Calculated properties

Compound  System  Theory  E_vac − E_VBM [eV]
WMo2S6  isolated sheet  r²SCAN+D3(BJ)  6.08